First-principles data

Ba2CoOsO6 in Fm-3m; SevenNet-0 (machine-learned potential); G_Hill: 34.00 GPa; E_VRH: 91.15 GPa; polycrystalline Poisson's ratio ν (Hill average): 0.341; polycrystalline longitudinal elastic wave velocity v_l: 4.328 km/s; S-wave velocity of the polycrystalline material: 2.128 km/s; Θ_D (elastic): 297.2 K
CaGeO3 wollastonite in P-1, +2.4% biaxial strain in the (001) plane, other dimensions held; r2SCAN; nearest-neighbor distance averaged over all atoms: 1.873 Å; shortest Ge–neighbor distance in the first coordination shell: 1.716 Å; d_max from Ge to its first coordination shell: 1.812 Å
MoCu3S4 in Imm2; SevenNet-0 (machine-learned potential); G_Hill: 12.98 GPa; E_VRH: 34.28 GPa; highest Γ-point phonon frequency of the simulation cell: 422.1 1/cm; ΔE relative to the P-43m configuration: 165.9 meV per atom; polycrystalline Poisson's ratio ν (Hill average): 0.321; polycrystalline longitudinal elastic wave velocity v_l: 3.366 km/s
BiSbTe in Pnma; HSE06; calculated minimum vertical band gap: 0.418 eV